Computed values

[r2SCAN+DMFT at 600 K with no U on the anions] LiTiO₂ (Fd-3m, no. 227): DMFT optical spectral weight below 0.5 eV relative to band theory = 80 %, T_vis of a 10 nm metal film from DMFT = 93 %, solar absorptance α_s of a planar surface (DMFT) = 61.9 %, optical absorption coefficient α at λ = 5000 nm (DMFT) = 27.3 per μm, DMFT reflectance at 5000 nm = 91 %, energy gap of the paramagnetic phase in the DMFT optical-response calculation = 0.0 eV
[r2SCAN+DMFT at 600 K with no U on the anions] Al₂Ti₇O₁₅ (C2/m, no. 12): DMFT optical spectral weight below 0.5 eV relative to band theory = 59 %, T_vis of a 10 nm metal film from DMFT = 91 %, solar absorptance α_s of a planar surface (DMFT) = 80.5 %, optical absorption coefficient α at λ = 5000 nm (DMFT) = 14.7 per μm, DMFT reflectance at 5000 nm = 66 %, energy gap of the paramagnetic phase in the DMFT optical-response calculation = 0.0 eV
[r2SCAN+DMFT at 600 K with no U on the anions] MgTi₅N₆ (C2/m, no. 12): DMFT optical spectral weight below 0.5 eV relative to band theory = 91 %, T_vis of a 10 nm metal film from DMFT = 75 %, solar absorptance α_s of a planar surface (DMFT) = 40.7 %, optical absorption coefficient α at λ = 5000 nm (DMFT) = 47.4 per μm, DMFT reflectance at 5000 nm = 95 %, energy gap of the paramagnetic phase in the DMFT optical-response calculation = 0.0 eV
[r2SCAN+DMFT at 600 K with no U on the anions] O3-NaTiO₂ (R-3m, no. 166): DMFT optical spectral weight below 0.5 eV relative to band theory = 69 %, T_vis of a 10 nm metal film from DMFT = 94 %, solar absorptance α_s of a planar surface (DMFT) = 68.7 %, optical absorption coefficient α at λ = 5000 nm (DMFT) = 27.9 per μm, DMFT reflectance at 5000 nm = 85 %, energy gap of the paramagnetic phase in the DMFT optical-response calculation = 0.0 eV
[r2SCAN+DMFT at 600 K with no U on the anions] HfTi₂N₃ (Immm, no. 71): DMFT optical spectral weight below 0.5 eV relative to band theory = 91 %, T_vis of a 10 nm metal film from DMFT = 68 %, solar absorptance α_s of a planar surface (DMFT) = 27.4 %, optical absorption coefficient α at λ = 5000 nm (DMFT) = 65.3 per μm, DMFT reflectance at 5000 nm = 97 %, energy gap of the paramagnetic phase in the DMFT optical-response calculation = 0.0 eV
[r2SCAN+DMFT at 600 K with no U on the anions] orthorhombic CaVO3 (Pnma) (remark: as a metal, which may be false): DMFT optical spectral weight below 0.5 eV relative to band theory = 69 %, T_vis of a 10 nm metal film from DMFT = 91 %, solar absorptivity of the planar metal surface from dynamical mean-field theory = 70 %, optical absorption coefficient α at λ = 633 nm (DMFT) = 4.0 per μm, DMFT reflectance at 633 nm = 7 %, paramagnetic-phase gap from DMFT optics = 0.0 eV
[r2SCAN+DMFT at 600 K with no U on the anions] ordered Hf₀.₁₂₅Ti₀.₈₇₅N (Fm-3m, no. 225): DMFT optical spectral weight below 0.5 eV relative to band theory = 91 %, T_vis of a 10 nm metal film from DMFT = 72 %, solar absorptance α_s of a planar surface (DMFT) = 25.3 %, optical absorption coefficient α at λ = 5000 nm (DMFT) = 71.5 per μm, DMFT reflectance at 5000 nm = 97 %, energy gap of the paramagnetic phase in the DMFT optical-response calculation = 0.0 eV
[r2SCAN+DMFT at 600 K with no U on the anions] SmTi₄N₆ (Cmcm, no. 63) (remark: 4f levels left out): DMFT optical spectral weight below 0.5 eV relative to band theory = 95 %, DMFT luminous transmittance of a 10 nm thick film = 63.4 %, solar absorptivity of the planar metal surface from dynamical mean-field theory = 67 %, optical absorption coefficient α at λ = 633 nm (DMFT) = 8.2 per μm, DMFT reflectance at 633 nm = 25 %, energy gap of the paramagnetic phase in the DMFT optical-response calculation = 0.0 eV
[r2SCAN+DMFT at 600 K with no U on the anions] Ti₈N₅ (P-4m2, no. 115): DMFT optical spectral weight below 0.5 eV relative to band theory = 96 %, T_vis of a 10 nm metal film from DMFT = 27 %, solar absorptance α_s of a planar surface (DMFT) = 41 %, optical absorption coefficient α at λ = 5000 nm (DMFT) = 29.1 per μm, DMFT reflectance at 5000 nm = 86 %, energy gap of the paramagnetic phase in the DMFT optical-response calculation = 0.0 eV
[r2SCAN+DMFT at 600 K with no U on the anions] ZnTi₃N₂ (P6₃/mmc, no. 194): DMFT optical spectral weight below 0.5 eV relative to band theory = 97 %, T_vis of a 10 nm metal film from DMFT = 24 %, solar absorptance α_s of a planar surface (DMFT) = 40.9 %, optical absorption coefficient α at λ = 5000 nm (DMFT) = 25.6 per μm, DMFT reflectance at 5000 nm = 83 %, energy gap of the paramagnetic phase in the DMFT optical-response calculation = 0.0 eV
[r2SCAN+DMFT at 600 K with no U on the anions] Sc2Ti2N3 (C2/m): DMFT optical spectral weight below 0.5 eV relative to band theory = 98 %, DMFT luminous transmittance of a 10 nm thick film = 33.7 %, solar absorptivity of the planar metal surface from dynamical mean-field theory = 50 %, optical absorption coefficient α at λ = 633 nm (DMFT) = 50.2 per μm, DMFT reflectance at 633 nm = 46 %, energy gap of the paramagnetic phase in the DMFT optical-response calculation = 0.0 eV
[r2SCAN+DMFT at 600 K with no U on the anions] Li4Ti2O5 (Cmmm): DMFT optical spectral weight below 0.5 eV relative to band theory = 78 %, DMFT luminous transmittance of a 10 nm thick film = 92 %, solar absorptivity of the planar metal surface from dynamical mean-field theory = 59 %, optical absorption coefficient α at λ = 633 nm (DMFT) = 15.3 per μm, DMFT reflectance at 633 nm = 26 %, energy gap of the paramagnetic phase in the DMFT optical-response calculation = 0.0 eV